Simulation summary

Calculations on cubic GaP (carriers: holes, per-atom: 0.1) with DFT (r2SCAN) yield a r2SCAN-calculated critical temperature for superconductivity at a hole doping level of 0.1 per atom of 0.0 K, a T_c (anisotropic, r2SCAN, 0.1 holes/atom) of 0.0 K, a r2SCAN electron-phonon coupling constant λ at a doping of 0.1 holes per atom of 0.30 and an Allen–Dynes log-average phonon frequency (0.1 holes/atom, r2SCAN) of 22.4 meV.